GGA-PBEsol gives a (010) slab of Hf2Co4Ga3 [C2/m] (t_film = 8.6 Å) a specific surface energy of 1.75 J/m^2.
HSE06 hybrid DFT gives the (100) surface of LaZn3Si [I4mm] (8.3 Å film) (remark: doubtful: it includes the strain energy of another functional's geometry) a specific surface energy of 1.24 J/m^2.
MACE-MPA-0 (machine-learned potential) predicts that a (001) slab of monoclinic wolframite-type copper tungstate [P2/c] (t_film = 5.0 Å) (remark: not the ground state) has a specific surface energy of 0.55 J/m^2.
N12 gives a (10-11) slab of SrAg2Te2 [P-3m1] (t_film = 10.6 Å) (remark: doubtful: it includes the strain energy of another functional's geometry) a specific surface energy of 0.13 J/m^2.
r2SCAN meta-GGA gives a (101) slab of Ta4W5 [I4/mmm] (t_film = 6.1 Å) a specific surface energy of 3.58 J/m^2.
r2SCAN meta-GGA predicts that a (010) slab of In2CrTeO8 [Cmmm] (t_film = 10.3 Å) has a specific surface energy of 0.71 J/m^2.
GGA-PBEsol predicts that a (100) slab of FeCo4Ni8 [C2/m] (t_film = 3.9 Å) has a specific surface energy of 2.92 J/m^2.
r2SCAN+rVV10 predicts that a (110) slab of Zn2SeTe [I-42d] (t_film = 14.5 Å) has a specific surface energy of 0.49 J/m^2.
DFT-LDA gives the (010) surface of BaAu2GeTe4 [I222] (15.9 Å film) (remark: doubtful: it includes the strain energy of another functional's geometry) a specific surface energy of 0.27 J/m^2.
GGA-PBEsol gives a (110) slab of Nb2CrRu [P4/mmm] (t_film = 4.4 Å) a specific surface energy of 2.69 J/m^2.
HSE06 hybrid DFT gives the (110) surface of Ag2SiAs2 [I-42d] (9.6 Å film) a specific surface energy of 0.44 J/m^2.
optB86b-vdW gives a (101) slab of Y3Ru2In [P4/mmm] (t_film = 9.8 Å) (remark: doubtful: it includes the strain energy of another functional's geometry) a specific surface energy of 1.78 J/m^2.
GGA-PBEsol predicts that a (100) slab of aluminum arsenate [P2_1] (t_film = 8.9 Å) (remark: doubtful: a missing or small moment may come from starting with too little spin, or none) has a specific surface energy of 1.90 J/m^2.
MACE-MPA-0 (machine-learned potential) gives a (100) slab of SrAg3Ga [I4mm] (t_film = 9.4 Å) a specific surface energy of 0.63 J/m^2.
r2SCAN+SOC gives the (001) surface of W2Mo [I4/mmm] (9.4 Å film) a specific surface energy of 4.37 J/m^2.
DFT-LDA gives a (110) slab of delta-lithium aluminate (t_film = 8.2 Å) (remark: doubtful: it includes the strain energy of another functional's geometry) a specific surface energy of 2.27 J/m^2.
r2SCAN meta-GGA gives a (010) slab of Zr4Co [Ibam] (t_film = 6.3 Å) a specific surface energy of 1.58 J/m^2.
r2SCAN meta-GGA predicts that the (110) surface of Heusler TiCo2Al [Fm-3m] (6.1 Å film) has a specific surface energy of 2.55 J/m^2.
DFT-LDA predicts that a (11-20) slab of Sr2AsCl [R-3m] (t_film = 6.7 Å) has a specific surface energy of 0.94 J/m^2.
HSEsol predicts that a (100) slab of TiAl6 [C2/m] (t_film = 4.7 Å) (remark: doubtful: it includes the strain energy of another functional's geometry) has a specific surface energy of 1.06 J/m^2.
HSE06 hybrid DFT predicts that a (11-20) slab of BaGeAs [P-6m2] (t_film = 13.7 Å) (remark: doubtful: it includes the strain energy of another functional's geometry) has a specific surface energy of 0.09 J/m^2.
HSE06 hybrid DFT predicts that a (010) slab of IrNiGe2 [Pmc2_1] (t_film = 11.9 Å) (remark: doubtful: it includes the strain energy of another functional's geometry) has a specific surface energy of 2.49 J/m^2.
HSE06 hybrid DFT gives a (10-10) slab of RhNi2Te6 [P-31m] (t_film = 5.8 Å) (remark: doubtful: it includes the strain energy of another functional's geometry) a specific surface energy of 0.71 J/m^2.
HSE06 hybrid DFT gives a (100) slab of Zr2TiN2 [C2/m] (t_film = 9.2 Å) (remark: doubtful: it includes the strain energy of another functional's geometry) a specific surface energy of 2.85 J/m^2.
r2SCAN+SOC predicts that a (100) slab of ZrTaRu [I4mm] (t_film = 11.1 Å) (remark: doubtful: it includes the strain energy of another functional's geometry) has a specific surface energy of 2.74 J/m^2.
HSE06 hybrid DFT predicts that a (100) slab of LaPd5Al2 [I4/mmm] (t_film = 6.2 Å) (remark: doubtful: it includes the strain energy of another functional's geometry) has a specific surface energy of 1.36 J/m^2.
r2SCAN meta-GGA predicts that a (11-20) slab of TaNb3C2N2 [P-6m2] (t_film = 4.5 Å) has a specific surface energy of 3.05 J/m^2.
GGA-PBEsol predicts that the (001) surface of Cd2SiO4 [Fddd] (11.8 Å film) has a specific surface energy of 0.86 J/m^2.
r2SCAN meta-GGA predicts that a (010) slab of silver antimony sulfide [Pnma] (t_film = 9.6 Å) has a specific surface energy of 0.21 J/m^2.
HSE06 hybrid DFT gives a (110) slab of Sc5Ag4In [P4/mmm] (t_film = 9.6 Å) (remark: doubtful: it includes the strain energy of another functional's geometry) a specific surface energy of 1.22 J/m^2.
GGA-PBEsol gives a (110) slab of Hf2NbCN2 [I4mm] (t_film = 4.5 Å) a specific surface energy of 1.74 J/m^2.
r2SCAN meta-GGA predicts that a (110) slab of SrLa2 [I4/mmm] (t_film = 10.6 Å) has a specific surface energy of 0.60 J/m^2.